[r2SCAN-D4//ωB97X-D3(BJ)] gas-phase formation of the bare Nb⁺ ion via e⁻ + Nb(NH2) → Nb⁺ + NH2 + 2e⁻ (remark: not checked against measurements; an atom's spin-orbit lowering may be too small): thermochemical onset at 0 K = 10.83 eV
[PBE0-D3(BJ)//ωB97X-D3(BJ)] gaseous SiBr(NMe2)3, name: bromotris(dimethylamino)silane (remark: not checked against measurements): ionisation energy (vertical) = 7.91 eV, adiabatic ionization energy = 7.34 eV
[r2SCAN + transition-state theory with r2SCAN vibrations] Au-Al compound AuAl (#11), Al_Au-V_Au pair, lattice parameter β = 92 deg (remark: this method missed its lab check on diffusion in compounds; a lower path may exist; the path runs obliquely to this direction): common logarithm of the defect's diffusion coefficient, in cm²·s⁻¹, at 300 °C across (001) = -13.5
[r²SCAN] polar orthorhombic (Pca21) HfO2 with Si on 3.12% of the cation sites and Ti on 3.12% of the cation sites, stress-free, one quasi-random Hf30SiTiO64 cell, single domain, axis 1 the long one and 3 along the polarization as counted from fluorite (remark: not checked against measurements): piezoelectric strain constant d33 = -2.4 pm/V, piezoelectric strain constant d31 = -9.6 pm/V, piezoelectric strain constant d32 = -1.3 pm/V, piezoelectric strain constant d15 = -10.5 pm/V, piezoelectric strain constant d24 = 7.4 pm/V, d33,f (clamped film, along c) = -4.61 pm/V
[transition-state theory on rev-vdW-DF2//r2SCAN+rVV10] bare Ru(0001), reaction MoO2Cl2 → MoO2Cl* + Cl* at a full inhibitor layer of bis(dimethylamino)dimethylsilane (bound by SiMe2(NMe2)2 → SiC6H17N2* + ½ H2; 1.9 per nm²), 1.57 nm² cell, gas at 10 Pa (remark: not checked against measurements; from a constrained structure, not a true saddle; the adsorbed precursor is ionized, so this holds only at about one per cell; the inhibitors move aside, over an unknown barrier; the top may be a constrained point on the way into the layer; with estimated vibrations): log10 of the net turnover frequency in s⁻¹ at 250 °C, neglecting competing reactions = 2.8, log10 of the net turnover frequency in s⁻¹ at 400 °C, neglecting competing reactions = 2.0, log10 of the net turnover frequency in s⁻¹ at 550 °C, neglecting competing reactions = 0.1
[rev-vdW-DF2] bare (001)-oriented monoclinic HfO2 surface, ordered monolayer of the carboxylic acid C12H24O2 (R-COOH → RCOO* + H*, R = undecyl, H* on a surface anion) (remark: this kind of calculation missed its lab check; at one density or more, includes a rearrangement of the surface): more stable of the coverages 2.53 and 3.79 by energy per molecule = 2.53 molecules/nm²
[HSE06 on r2SCAN+rVV10 geometries] AlN in the flat-layer P6_3/mmc-type hexagonal structure (planarity imposed), with Ca on 8.33% and Si on 8.33% of cation sites, +3% biaxial strain relative to the wurtzite phase's (0001) plane, one Al40Ca4Si4N48 SQS cell (remark: this method missed its lab check): calculated energy gap (counting any defect levels) = 4.2 eV
[ωB97M-V/C-PCM//B3LYP-D4] the aqueous cleavage of the Si-O bond of Si(OH)3-OGa(OH)2(H2O) (a cluster model of a silicate of Ga) by water (helped by H3PO4), 3 further explicit waters, etchant at 1 mol/L, associative path (remark: this method missed its lab check; the metal has fewer neighbors than in many solids, so may react far more easily than its film; the metal may hold too few waters; forms with a further bridge, which can be much lower, were left out): Gibbs free energy barrier at 25 °C (largest rise from the reactants or any preceding minimum) = 76.5 kJ/mol, log10 of the reaction rate per bond in 1/s from the Eyring equation at 25 °C with 1 M etchant = -0.6
[PBE0-D3(BJ)//ωB97X-D3(BJ)] gas-phase dissociative electron attachment e⁻ + SnCl3(NHtBu) → SnCl2(NHtBu) + Cl⁻ (remark: not checked against measurements): thermochemical onset at 0 K = -0.04 eV
[HSE06] Si vacancy near the SiO2/4H-SiC(0001) and (000-1) interfaces, 4H-SiC(0001) Si face against SiO2, interface 1, 5.8 Å into the 4H-SiC, 4 C nearest neighbours (remark: one site in one model; the defect moves or rebonds away from this site): net spin moment, q = +2 = 0.00 μ_B, d(C–C), shortest across the vacancy in the +2 charge state = 1.49 angstrom
[r²SCAN] amorphous 1:4:1 indium-gallium-zinc oxide, Zn atom (neighbours O at 1.89, 1.92 and 2.11 Å; nearest metal Ga at 3.00 Å; 2.21 Å from the defect) at an O vacancy holding one H (charge 0; as H on metal; the missing O was bonded to 2 Ga and 1 Zn; nearest metals Ga at 1.7 Å, Ga at 2.0 Å, Zn at 2.2 Å, Ga at 3.3 Å and Ga at 3.3 Å) (remark: a learned potential made the glass; it may ionize in a larger cell; this form is never the stable one in HSE06): integrated s spin density within the atom's PAW sphere = 0.017 electrons, spin-up minus spin-down p occupancy of the atom's PAW sphere = 0.015 electrons, d component of the site-projected spin magnetisation (PAW sphere) = 0.013 electrons
[ωB97M-V without VV10//ωB97X-D3(BJ)] gaseous InMe(O2CH), name: (formato)(methyl)indium: μ_tot = 1.12 D
[r2SCAN-D4//ωB97X-D3(BJ)] gaseous Os(OH)2, name: dihydroxoosmium (remark: not checked against measurements; a ground state's spin is unsure; not a one-electron transition, so may not be a spectrum's first strong band): ionisation energy (vertical) = 8.17 eV
[transition-state theory on rev-vdW-DF2//r2SCAN+rVV10] amorphous WO3 with an OH density of 4.1 nm⁻², as a model of native W oxide, reaction O-H* + Ru(cymene)(chd) → O-Ru(chd)(cymene·H)* (Ru(cymene)(chd) = (1,3-cyclohexadiene)(p-cymene)ruthenium), 10 Pa gas pressure, 1.46 nm² cell (remark: this method missed its lab check on sticking probabilities; a lower path may exist; an electron probably moves on adsorption; one patch of a glass that a learned potential made; the adsorbed molecule is an ion): Arrhenius activation energy at 250 °C, relative to the adsorbed state = 1.71 eV, log10[k(250 °C)/s⁻¹] for the adsorbed precursor state reacting = -3.0, log10(forward TOF / s⁻¹) at 250 °C, without the back reaction = -8.9
[ωB97X-V] gaseous Ni(CH3N(CH2)CH2CH(CH3)O)(dmap), dmap: 1-dimethylamino-2-propoxide (remark: spin-contaminated): μ_tot = 2.62 D
[r²SCAN] H interstitial in amorphous In-Zn-O (In:Zn = 5:1), charge -1, hydroxyl O bonded to In at 2.22, 2.29 and 2.40 Å, next O at 2.27 Å from H (remark: a learned potential made the glass; this method's wavenumbers just missed their lab check): O-H stretching mode frequency (harmonic) = 3608 cm-1, d_O-H = 0.972 angstrom, H Bader charge = 0.55 e
[rev-vdW-DF2//r2SCAN+rVV10] Mo (110), bare, reaction C5H13O2Si* + H2O → C5H14O3Si + H* at a full inhibitor layer of trimethoxy(propyl)silane (bound by Si(nPr)(OMe)3 → SiC5H13O2* + CH2O* + ½ H2; 2.0 per nm²), supercell area of 1.54 nm² (remark: r2SCAN+rVV10 missed its lab check on layers' densities and losses; a higher saddle may lie on the way; a lower path may exist): activation energy E_a referenced to the adsorbed state = 2.02 eV, ΔE‡ relative to the separated reactants = 1.57 eV
[ωB97M-V/SMD//B3LYP-D4] fourth transition state in the aqueous cleavage of the Si-N bond of Si(SiH3)(NH2)2-NHSiH3 (a cluster model of silicon-rich nitride) by water, 3 further explicit waters, in pure water, associative path; at this point: Si-N breaks: Si–N(leaving group) Wiberg bond index = 0.16, IAO charge on the central Si atom = 1.39 e, intrinsic atomic orbital (IAO) charge of the departing nitrogen = -0.99 e
[r2SCAN+rVV10] polar orthorhombic (Pca21) ZrO2 with La on 6.25% of the cation sites and F on 3.12% of the anion sites, stress-free, one quasi-random Zr30La2O62F2 cell: effective coordination number of fluorine = 2.8, mean bond length at F sites = 2.220 angstrom
[LAK on r2SCAN geometries] amorphous In-Ga-Zn oxide (In:Ga:Zn = 3:2:1), H atom (neighbours Ga at 1.76 Å (which has 2 O), In at 2.00 Å (5 O), In at 2.35 Å (5 O); nearest O at 2.55 and 2.72 Å) at an O vacancy holding one H (charge 0; as H on metal; the missing O was bonded to 2 In and 1 Ga; nearest metals Ga at 1.9 Å, In at 2.0 Å, In at 2.3 Å, Ga at 3.3 Å and Zn at 3.4 Å) (remark: a learned potential made the glass; it may ionize in a larger cell; this form is never the stable one in HSE06): integrated s spin density within the atom's PAW sphere = 0.018 electrons
[RPBE-D3//r2SCAN+rVV10] SiHMe3 adsorbed on bare α-Al2O3(0001), undissociated, 0.73 molecules/nm² (remark: not checked against measurements; at best metastable, as a reacted form is lower in r2SCAN+rVV10): adsorption energy (negative if bound) = -0.96 eV
[LDA] polar orthorhombic (Pca21) HfO2 with Si on 3.12% of the cation sites, stress-free, one quasi-random Hf31SiO64 cell, single domain, axis 1 the long one and 3 along the polarization as counted from fluorite (remark: not checked against measurements): piezoelectric strain constant d33 = -2.3 pm/V, piezoelectric strain constant d31 = -2.9 pm/V, piezoelectric strain constant d32 = -1.8 pm/V, piezoelectric strain constant d15 = -3.5 pm/V, piezoelectric strain constant d24 = 8.7 pm/V, d33,f (clamped film, along c) = -3.87 pm/V
[r²SCAN] TiSi2 (titanium silicide) (#63), Ti vacancy defect (remark: not checked against measurements; a lower path may exist): activation volume of migration along the b axis = 22.1 Å3, effective attempt frequency ν* from the Vineyard formula, b direction = 160 THz, magnitude of the imaginary frequency at the saddle point along b = 4.1 THz
[ωB97M-V/C-PCM//B3LYP-D4] the aqueous cleavage of the Ti-N bond of Ti(OOH)(OH)2-NHTi(OH)3 (a cluster model of titanium nitride in peroxide) by H3PO4, 3 further explicit waters, etchant at 1 mol/L, a path on which the metal first binds the new group (remark: this method missed its lab check; the change with temperature is unreliable; the metal has fewer neighbors than in many solids, so may react far more easily than its film; the metal may hold too few waters; ωB97M-V's barriers on metals are below measured ones; forms with a further bridge, which can be much lower, were left out): log10 of the reaction rate per bond in 1/s from the Eyring equation at 80 °C with 1 M etchant = 4.0, log10 of the reaction rate per bond in 1/s from the Eyring equation at 160 °C with 1 M etchant = 3.6